First-principles data

Task: estimate the r2SCAN result for tetragonal Y3ZnGa2 (P4/mmm).
Answer: E_form -0.58 eV atom⁻¹

Task: estimate the r2SCAN result for Fe3Zn22 (C2/m).
Answer: E_form 0.00 eV atom⁻¹